When a Ga atom (with a share of the trapped electrons; neighbours O at 1.90, 1.95 and 2.03 Å; nearest metal Zn at 2.57 Å; 1.79 Å from the defect) at an O vacancy holding one H (charge -1; as H on metal; the missing O was bonded to 2 Ga and 1 Zn; nearest metals Zn at 1.6 Å, Ga at 1.8 Å, Ga at 1.9 Å, Zn at 3.2 Å and In at 3.3 Å) in amorphous InGaZnO<sub>4</sub> is calculated with r2SCAN meta-GGA (remark: not checked against measurements; a learned potential made the glass; it may ionize in a larger cell; metals trap two of the electrons, and in HSE06 such forms are almost never as stable as charge +1; without the cell's charged background, about 0.2 eV higher per unit of positive charge; with the core hole its sign may differ), the initial-state ΔBE(Ga 1s) vs. the Ga mean in the defect-free film is -0.08 eV and the Ga 1s BE shift (initial state only, same atom, defective minus pristine) is -0.39 eV.
We ran r²SCAN+rVV10//rev-vdW-DF2 on HF adspecies on the Al termination of Al<sub>3</sub>Ta(110) (remark: the same calculation in rev-vdW-DF2 missed its lab check) and found that its adsorption energy ΔE<sub>ads</sub> (exothermic negative) is -0.31 eV.
When an O atom (bonded to 2 In and 1 Ga; 2.99 Å from the defect) at an O vacancy (charge 0; the missing O was bonded to 4 In; nearest metals In at 1.7 Å, In at 1.9 Å, In at 2.4 Å, In at 2.7 Å and In at 3.5 Å) in amorphous In-Ga-Zn-O (In:Ga:Zn = 4:1:1) is calculated with r2SCAN meta-GGA (remark: not checked against measurements; a learned potential made the glass; with the core hole its sign may differ), the initial-state ΔBE(O 1s) vs. the O mean in the defect-free film is -0.02 eV and the O 1s BE shift (initial state only, same atom, defective minus pristine) is 0.00 eV.
We ran HSE06-D3(BJ)//r²SCAN+rVV10 on the reaction RuO3(OH)* + H2 → (RuO3(OH)·H2)* (with its H-H bond parted) on amorphous Al2O3 with 7.2 OH per nm², carrying the product of O-H* + RuO4 → O-RuO3(OH)* (1.11 nm² supercell) (remark: not checked against measurements; its electronic state is in doubt; one patch of a glass that a learned potential made; the slab has a lower form) and found that its E<sub>a</sub> from the adsorbed state is 0.14 eV.
We ran r2SCAN meta-GGA on an extra F atom in amorphous WN (in one cell, at the most stable site, with nearby atoms W 2.05, W 2.10, N 2.38 Å away) (remark: a learned potential made the glass) and found that its AIM charge of F is -0.72 e, its approximate partial atomic volume of fluorine is 3.7 Å3 and its displacement of the most displaced host atom (W) is 0.51 Å.
We ran binary-encounter-Bethe (BEB) theory on Hartree-Fock orbitals with an ωB97M-V threshold on gaseous ReI5 (name: rhenium pentaiodide) (remark: not checked against measurements; its ionization threshold is unsure; Hartree-Fock's electronic state may differ from DFT's) and found that its electron-impact ionisation rate coefficient for Maxwellian electrons at kT = 2 eV is 1.7e-15 m³/s, its electron-impact ionisation rate coefficient for Maxwellian electrons at kT = 3 eV is 1.2e-14 m³/s, its electron-impact ionisation rate coefficient for Maxwellian electrons at kT = 5 eV is 6.3e-14 m³/s and its electron-impact ionisation rate coefficient for Maxwellian electrons at kT = 10 eV is 2.7e-13 m³/s.
We ran harmonic transition-state theory on r²SCAN+rVV10//rev-vdW-DF2 on the reaction Ta(N(CH3)2)2(NH2)* → Ta(N(CH3)2)(NH2)* + N(CH3)2* on N-terminated ε-TaN(10-11) (remark: the same calculation in rev-vdW-DF2 missed its lab check on barriers) and found that its decadic logarithm of the forward rate coefficient in s⁻¹ at 200 °C is 4.8, its decadic logarithm of the forward rate coefficient in s⁻¹ at 300 °C is 6.1, its decadic logarithm of the forward rate coefficient in s⁻¹ at 400 °C is 7.1 and its log10 k<sub>b</sub> (s⁻¹ per site, unit coverages) at 300 °C is 3.3.
When an ordered monolayer of the carboxylic acid C13H10O2 (R-COOH → RCOO* + H*, R = biphenyl-4-yl, H* on a surface anion) on pristine Cu<sub>2</sub>O(111) (3.23 molecules/nm², 1 per cell) is calculated with BEEF-vdW on rev-vdW-DF2 geometries (remark: not checked against measurements; a non-stoichiometric surface may be more stable; protons moved, so the layer isn't quite the equation's product; includes a rearrangement of the surface), the energy change per molecule on reaction of the gas with the uncoated surface (negative if energy is released) is -1.78 eV.
When Ba3Ir4Ge16 (I4/mmm) (r2SCAN structure) is calculated with r²SCAN+SOC, the ballistic-limit conductance per cross-sectional area, current crossing the (001) plane is 0.176 ×10¹⁵ S/m², the ballistic-limit conductance per cross-sectional area, current crossing the (100) plane is 0.262 ×10¹⁵ S/m², the ballistic-limit conductance per cross-sectional area, current crossing the (110) plane is 0.255 ×10¹⁵ S/m², the ballistic-limit conductance per cross-sectional area, current crossing the (101) plane is 0.259 ×10¹⁵ S/m² and the ballistic-limit conductance per cross-sectional area, current crossing the (111) plane is 0.253 ×10¹⁵ S/m².
We ran CCSD(T)//ωB97X-D3(BJ) on the reaction Zr(NH<sub>2</sub>)<sub>3</sub>(g) + e⁻ → Zr(NH<sub>2</sub>)<sub>2</sub>⁻(g) + NH<sub>2</sub>(g) (remark: not checked against measurements) and found that its reaction threshold energy from thermochemistry at 0 K is 3.90 eV.
When CH<sub>2</sub>C(O)O* + O* -> CHC(O)O* + OH* on Mo (110) is calculated with optB88-vdW//rev-vdW-DF2 (remark: the same calculation in rev-vdW-DF2 missed its lab check), the activation energy E<sub>a</sub> (reference: reactants adsorbed separately) is 1.72 eV.
We ran r2SCAN meta-GGA on the (31-41) twin boundary in WC-type WC and found that its minimum C–C separation is 1.45 Å, its shortest carbon-tungsten distance is 2.08 Å and its minimum W–W separation is 2.64 Å.
We ran HSE06 on r²SCAN geometries on a Ga atom (bonded to 4 O; 2.69 Å from the defect) at an O vacancy (charge +2; the missing O was bonded to 3 Ga; nearest metals Ga at 2.1 Å, Ga at 2.1 Å, Ga at 2.3 Å, Ga at 2.7 Å and Ga at 3.1 Å) in amorphous Ga<sub>2</sub>O<sub>3</sub> (remark: such values missed their lab check; a learned potential made the glass) and found that its ⁷¹Ga C_Q is 15.2 MHz.
We ran r2SCAN meta-GGA on (111) cleavage through a layer of substitutional Ge on Si sites in silicon (Si) (Fd-3m) (1 Ge per 4 primitive in-plane unit cells (planar density 1.95 × 10¹⁴ cm⁻²), electrically neutral cell, fracture plane between layers initially 2.36 Å apart) (remark: not checked against measurements; may depend on the slab's thickness; less certain, as the guest may lift the face's reconstruction) and found that its relaxed ΔW<sub>sep</sub> per Ge atom (bulk-to-surface E<sub>seg</sub>, negative if embrittling) is -0.23 eV, its change in relaxed work of separation ΔW<sub>sep</sub>/W<sub>sep</sub>,0 relative to the pure crystal is -2.3 % and its relaxed W<sub>sep</sub> (total for the two surfaces) is 2.96 J/m².
We ran PBE0-D3(BJ) on the gas-phase reaction ScCp2(NEt2) → ScCp2 + NEt2 and found that its Sc-L bond length in the reactant (L = leaving ligand, bound through N) is 2.048 Å, its overall Wiberg-Mayer bond order between the leaving ligand and the rest of the complex is 0.91, its k<sub>rel</sub> (relaxed force constant) of the bond undergoing dissociation is 218 N/m, its net charge on the dissociating ligand in the undissociated reactant from Bader analysis is -0.63 e and its electronic dissociation energy with fragments kept at their geometries in the reactant is 353 kJ mol⁻¹.
When sodium incorporated on the aluminum sublattice (Na<sub>Al</sub>) in Al<sub>3</sub>YN<sub>4</sub> (Cm) (chemically ordered alloy, 2a site, 4 N neighbors, mean bond length 1.95 Å) is calculated with HSE06 hybrid DFT (remark: this charge state isn't settled), the nearest-neighbour Na–N distance, charge state +4 is 2.24 Å, the off-center displacement of Na (charge state +4) is 1.70 Å, the nearest-neighbour Na–N distance, charge state 0 is 2.18 Å, the off-center displacement of Na (charge state 0) is 0.61 Å, the nearest-neighbour Na–N distance, charge state -2 is 2.26 Å and the off-center displacement of Na (charge state -2) is 0.09 Å.
When a primary C recoil in silicon carbide (SiC) (F-43m) (single 20.6 eV recoil event, 4 Si nearest neighbours, 184-atom supercell at 0 K, initial velocity ~3° from [111] and 68° from the vector to one of those neighbours, aimed to miss the Si atom 3.2 Å ahead by 1.6 Å) is calculated with HSE06 on r²SCAN geometries (remark: not checked against measurements), the stored defect energy after relaxation is 6.36 eV.
When (Sc, F) co-doped rutile TiO<sub>2</sub> with 2 Sc replacing Ti and 2 F replacing O in 8 formula units (lowest-energy configuration found, relaxed to zero stress, space group P1, ideal rutile axes with a ≤ b, single domain at 0 K and constant strain) is calculated with GGA-PBEsol (remark: the same calculation in r2SCAN+rVV10 missed its lab check; the cell is polar, so this may be a frozen ferroelectric's response; undoped rutile TiO2 comes out much too soft), the orientationally averaged static dielectric constant is 65.8, the static relative permittivity along the a axis is 75.8, the static relative permittivity along the b axis is 71.7 and the zero-frequency relative permittivity for E ∥ c is 49.9.
We ran r²SCAN+rVV10 on free-standing rs-GaN(110) (bulk space group Fm-3m, thickness of 7 cation layers) (without adsorbed species) (remark: not checked against measurements; it may have no barrier to the lower form; only metastable) and found that its bond length averaged over cation layer 1 as counted from each of the two surfaces is 2.059 Å, its bond length averaged over cation layer 2 as counted from each of the two surfaces is 2.071 Å, its bond length averaged over cation layer 3 as counted from each of the two surfaces is 2.116 Å and its bond length averaged over cation layer 4 as counted from each of the two surfaces is 2.100 Å.
We ran optB88-vdW//rev-vdW-DF2 on CH<sub>3</sub>N(C)CH<sub>2</sub>CH(CH<sub>3</sub>)O* dissociation to CH<sub>3</sub>N(C)CH<sub>2</sub>CH(CH<sub>2</sub>)O* + H* at the (111) surface of nickel (remark: not checked against measurements) and found that its energy change of the surface reaction, each species adsorbed on its own is 0.65 eV.
We ran transition-state theory with Eckart tunneling on ωB97M-V//ωB97X-D3(BJ) on the gas-phase oxidative addition RhCp(CO) + CH4 → RhH(CH3)Cp(CO) (remark: this method missed its lab check on rates; overstated, as the saddle lies below the reactants; may be far slower at low pressure) and found that its log10 of the bimolecular rate constant in cm³/(molecule·s) at 100 °C (high-pressure limit) is -10.2, its log10 of the bimolecular rate constant in cm³/(molecule·s) at 200 °C (high-pressure limit) is -10.8, its log10 of the bimolecular rate constant in cm³/(molecule·s) at 300 °C (high-pressure limit) is -11.1 and its log10 of the bimolecular rate constant in cm³/(molecule·s) at 400 °C (high-pressure limit) is -11.4.
We ran DFT-LDA on polar o-HfO<sub>2</sub> co-doped with cation-site Ta (6.25%) and anion-site N (3.12%) (no applied stress, one SQS realization with cell contents Hf<sub>30</sub>Ta<sub>2</sub>O<sub>62</sub>N<sub>2</sub>) and found that its direction-averaged clamped-strain static permittivity is 21.9, its κ along the long axis a (static, fixed strain) is 19.6, its clamped static relative permittivity along b is 24.1 and its low-frequency dielectric constant along [001], the polar axis, at constant strain is 22.1.
We ran r²SCAN+rVV10 on the etch step (*O)2SiF2 + HCl(g) → (*O)SiClF2 + *OH (HCl breaking the Si-O back bond; once the site has reacted with 1 HF) on α-cristobalite SiO2(101) with 4.9 single silanols per nm² (1.63 nm² cell) and found that its product-state length of the new Si-Cl bond is 2.01 Å and its product-state length of the new O-H bond is 0.96 Å.
When the aqueous conversion of [Zn(C6H5O2)(H2O)4]⁺ (octahedral, singlet, ligand bound by 1 phenolic O and 1 phenolic OH, protonated at coordinated phenolic O) to [Zn(C6H5O2)(H2O)5]⁺ (octahedral, singlet, ligand bound by 1 phenolic O, protonated at phenolic O) (balanced by liquid water; ligand, in any protonation state: catecholate) is calculated with ωB97M-V/SMD//B3LYP-D4 with no outer waters (remark: not checked against measurements), the standard free energy change ΔG° at 25 °C is 13.5 kJ mol⁻¹.
When the reaction Hf(NMe2)4 → Hf(NMe2)3* + NMe2* (Hf(NMe2)4 = tetrakis(dimethylamido)hafnium) on W (110), bare (1.13 nm² supercell) is calculated with r²SCAN+rVV10, the Hf–N separation at the saddle point for the bond that breaks is 2.85 Å and the lower limit of the transition-state imaginary frequency is 31 cm^-1.
We ran HSE06 hybrid DFT on O on N's site in a stack of amorphous Ta<sub>2</sub>O<sub>5</sub> between TiN(001) electrodes with 5.2 more O per nm² (N = 8.6×10¹³ cm⁻², inside the electrode at 4.3 Å from interface 1, first shell of 6 Ti) (remark: one site in one model) and found that its Q<sub>Bader</sub>(O) is -1.50 e.
When an isolated pair of neutral Zn and Os atoms (lowest electronic state found, head-on collision, by centre-of-mass energy) is calculated with scalar-relativistic r²SCAN (remark: not checked against measurements; lacks spin-orbit coupling, which matters here), the minimum interatomic separation R<sub>min</sub> in a collision at 1 eV is 1.943 Å, the minimum interatomic separation R<sub>min</sub> in a collision at 3 eV is 1.823 Å, the minimum interatomic separation R<sub>min</sub> in a collision at 10 eV is 1.608 Å, the minimum interatomic separation R<sub>min</sub> in a collision at 30 eV is 1.372 Å and the minimum interatomic separation R<sub>min</sub> in a collision at 100 eV is 1.104 Å.
When the gas-phase reaction Ir(EtCp)(cod) → Ir(EtCp) + cod (cod: 1,5-cyclooctadiene) is calculated with a collision-limit estimate on PBE0-D3(BJ) (remark: not checked against measurements), the log10 of the upper limit to the high-pressure-limit rate constant (s⁻¹) at 200 °C is -33.0, the log10 of the upper limit to the high-pressure-limit rate constant (s⁻¹) at 300 °C is -23.3 and the log10 of the upper limit to the high-pressure-limit rate constant (s⁻¹) at 400 °C is -16.6.
We ran DD-PBE0 on H interstitial in amorphous In-Ga-O (In:Ga = 2:1) (per-site values, averaged) (remark: a learned potential made the glass; not checked against measurements; some of its traps are shallow in r2SCAN, and may ionise in a larger cell) and found that its formation energy difference ΔE<sub>f</sub> (OH adjacent to two trapped electrons − hydride, q = -1) is -0.17 eV.
When one CH4 molecule in a-Si<sub>4</sub>O<sub>5</sub>N<sub>2</sub> (TS geometry, bottleneck site of one supercell, within a ring formed by 8 Si, 3 N and 5 O atoms, centred 1.9 Å from the closest atom of the undistorted network, shortest contact H···O = 2.10 Å) is calculated with r²SCAN+rVV10 (remark: a learned potential made the glass), the harmonic vibrational frequency of the guest's 13th highest mode with the glass atoms frozen is 280 cm^-1 and the harmonic vibrational frequency of the guest's 14th highest mode with the glass atoms frozen is 250 cm^-1.
We ran harmonic transition-state theory on RPBE//rev-vdW-DF2 on *AlH(CH<sub>3</sub>)F → *AlH(CH<sub>3</sub>) + *F on RuAl(100) (Al-terminated) and found that its decadic logarithm of the forward rate coefficient in s⁻¹ at 200 °C is 3.2, its decadic logarithm of the forward rate coefficient in s⁻¹ at 300 °C is 4.9, its decadic logarithm of the forward rate coefficient in s⁻¹ at 400 °C is 6.2, its log10 k<sub>b</sub> (s⁻¹ per site, unit coverages) at 300 °C is 9.5 and its log10 of the fraction of gas-phase collisions with the surface that lead to reaction at 300 °C is 0.0.
When [Hf(HPO<sub>4</sub>)(OH)<sub>4</sub>(H<sub>2</sub>O)]2- (solvent: water) (octahedral, singlet, ligand bound by 1 phosphoryl O, protonated at phosphoryl O; ligand, in any protonation state: phosphate) is calculated with ωB97M-V/SMD//B3LYP-D4 with no outer waters, the partial charge on Hf from IAO population analysis is 1.67 e, the Σq_IAO over the HPO<sub>4</sub> ligand is -1.64 e, the mean q<sub>IAO</sub> per OH ligand is -0.52 e, the IAO charge on the water ligand is 0.06 e and the most positive H atomic charge (IAO) is 0.418 e.